First-principles data

a free-standing (112) film of 8 cation layers cut from tetragonal (P42/nmc) HfO2 (indexed on a 3.6 × 3.6 × 5.2 Å cell, with 1 × (O replaced by 2 F) on each face per 36 Å² cell) was studied in r2SCAN+rVV10 (remark: not checked against measurements; it may have no barrier to the lower form; only metastable), where its ⟨d(F–cation)⟩ for surface F bound to 1 cation equals 1.92 angstrom, its average atoms-in-molecules (AIM) charge per surface F atom bonded to 1 cation equals -0.70 e, its avg. bond length of surface O (CN = 3) equals 2.08 angstrom and its ⟨q_Bader⟩ of surface O_3c equals -1.29 e. a free-standing (-111) film of 5 cation layers cut from monoclinic (P21/c) Hf0.5Zr0.5O2 (Hf and Zr in alternate planes, with 1 × (O replaced by 2 F) on each face per 44 Å² cell) was studied in r2SCAN+rVV10 (remark: not checked against measurements), where its mean bond length of F bound to 1 cation (at the face with the higher vacuum level) equals 2.03 Å, its mean Bader charge of F bound to 1 cation (at the face with the higher vacuum level) equals -0.77 e, its mean d(M–F_2c) on the higher-E_vac face equals 2.14 angstrom, its mean Bader charge on F atoms coordinated to 2 cations on the higher-vacuum-level face equals -0.76 e, its mean d(M–O_3c) on the higher-E_vac face equals 2.13 angstrom and its mean Bader charge on O atoms coordinated to 3 cations on the higher-vacuum-level face equals -1.31 e. Within r2SCAN+rVV10, an unsupported (111) nanosheet comprising 5 cationic layers of orthorhombic Pca21-ZrO2 (polar axis c, with 1 × (F⁻ added on the positive face and O replaced by F on the negative face) per 46 Å² cell) (remark: not checked against measurements) is found to have a mean bond length of F bound to 1 cation (at the polarization's positive face) of 1.98 Å, a mean Bader charge of F bound to 1 cation (at the polarization's positive face) of -0.75 e, a ⟨M–O⟩ bond length of 2-coordinated O at the positive polar (P⁺) termination of 2.00 angstrom, an average Bader charge of 2-fold coordinated O on the positive polar surface of -1.25 e, a ⟨M–O⟩ bond length of 3-coordinated O at the positive polar (P⁺) termination of 2.18 angstrom and an average Bader charge of 3-fold coordinated O on the positive polar surface of -1.33 e.